alpha-Al2O3 (R-3c), Zn on Al's site next to a vacancy of O, charge -1, atom: O with 3 Al at 1.81 to 1.91 Å and 1 Zn at 2.06 Å, 2.1 Å from the defect by PBEsol ΔSCF on r2SCAN geometries (remark: such values missed their lab check) -> O 1s binding energy shift with respect to the pristine bulk -0.98 eV
a-InGaZnO4 model prepared by cooling at 3 K/ps, O atom (of those within 4 Å) whose 1s level changes most at interstitial H (charge -1) by LAK ΔSCF on r2SCAN geometries (remark: not checked against measurements; a learned potential made the glass; without the cell's charged background, about 0.2 eV higher per unit of positive charge; most sites include a lasting rearrangement of the glass; most sites probably have a lower form) -> average O 1s binding energy shift of the 3 O atoms coordinated by 1 In, 1 Ga and 1 Zn, with respect to the O average in the defect-free film -0.42 eV, average O 1s binding energy shift of the 3 O atoms coordinated by 1 In, 1 Ga and 2 Zn, with respect to the O average in the defect-free film -0.05 eV
zinc oxide, (Si_Zn–Sn_Zn) defect complex, charge +2, atom: O with 1 Si at 1.62 Å and 2 Zn at 2.05 Å, 1.6 Å from the defect by PBEsol ΔSCF on r2SCAN geometries (remark: such values missed their lab check) -> O 1s binding energy shift with respect to the pristine bulk 1.20 eV
metal-insulator-metal stack (amorphous ZrO2, TiN(001) electrodes), O atom (bonded to 1 Ti at 2.07 Å and 3 Zr at 2.11 to 2.16 Å; 2.0 Å into the amorphous ZrO2 from the electrode's outer plane) in a stack by r2SCAN ΔSCF (remark: atoms' shifts narrowly missed their lab check; one small model of the interface; the stack has a lower, rebuilt form; the shift's zero is unsure by a few tenths of an eV) -> O 1s core-electron binding energy shift (ΔCEBE), zeroed at the mean for amorphous ZrO2 lying 3 to 5.5 Å from the metal 0.25 eV
amorphous In-Ga-Zn oxide (In:Ga:Zn = 4:1:1), O atom (neighbours Zn at 2.01 Å (which has 4 O), In at 2.16 Å (6 O), In at 2.17 Å (7 O), In at 2.44 Å (6 O)), defect-free, quenched sample 4 by r2SCAN ΔSCF (remark: not checked against measurements; a learned potential made the glass) -> oxygen 1s core-level binding energy minus its mean value in the film without defects -0.43 eV
amorphous mixed oxide of indium, gallium and zinc in the atomic proportions 1:1:2, O atom (neighbours Ga at 1.85 Å (which has 5 O), In at 2.10 Å (5 O), In at 2.15 Å (6 O), Zn at 2.38 Å (5 O)), defect-free, quenched sample 5 by HSE06 ΔSCF on r2SCAN geometries (remark: not checked against measurements; a learned potential made the glass) -> oxygen 1s core-level binding energy minus its mean value in the film without defects -0.13 eV
alpha-quartz silica, (B_Si–V_O) defect complex, charge +1, atom: O with 1 B at 1.35 Å and 1 Si at 1.60 Å, 1.4 Å from the defect by r2SCAN ΔSCF (remark: such values missed their lab check; an unsure alignment) -> O 1s binding energy shift with respect to the pristine bulk 0.69 eV, initial-state component of the oxygen 1s XPS chemical shift, referenced to the defect-free host 0.59 eV
bare, unpassivated (001) surface of the C54 polymorph of TiSi2, O atom (in CO; bonded to C) of reacted CoCp(CO)2 (split into C5H5Co (on Si and Ti), CO (on Ti) and CO (on Si and Ti)), coverage 0.64 per nm² by RPBE ΔSCF on r2SCAN+rVV10 geometries (remark: not checked against measurements; the thin slab distorts; the surface is metastable, as it has a lower form; other products may be lower) -> core-level O 1s binding-energy shift (relative to O bonded to C in gaseous CoCp(CO)2, after adding the adsorbate-free surface's work function) -3.08 eV